Mg4 S1 Se3 [Amm2] (+3.6% biaxial strain in the (001) plane) was studied in GLLB-SC, where its hole eff. mass (directional harmonic avg.) equals 0.713 m_0. Cu3 Mn1 Zn4 [P4/mmm] (+0.75% biaxial strain in the (100) plane) was studied in PBEsol+DMFT, where its highest long-lived on-site d-electron moment in the paramagnetic (PM) phase equals 2.663 μB and its largest instantaneous d-shell moment m$_{inst}$ equals 3.008 μB.